Computed values

Calculations on the reaction Zn-O-H* + LaCp3 → Zn-O-La(C5H5)2* + CpH (next cycle's ligand exchange; following O-H* + ZnMe2 → O-ZnMe* + CH4 and then O-ZnMe* + H2O → O-Zn(OH)* + CH4; the grafted Zn is bonded to one O and one OH of the surface) on α-cristobalite SiO2(101) surface with 4.9 single silanol groups/nm² (simulation box cross-sectional area: 1.63 nm2) with RPBE//r2SCAN+rVV10 (remark: r2SCAN+rVV10 missed its lab check on barriers; other bonds change too) yield an activation barrier (from the adsorbed state) of 0.29 eV, a transition-state energy (relative to the separated reactants) of 0.48 eV, a reverse barrier (from the adsorbed products) of 0.68 eV and an overall barrier (largest rise from any state to a later one, desorption included) of 0.48 eV.